Simulation summary

According to HSEsol, full-Heusler SnPd2Y (at 5 GPa) has a lowest optical-branch frequency at the BZ center (negative for an imaginary mode) of 72.11 1/cm.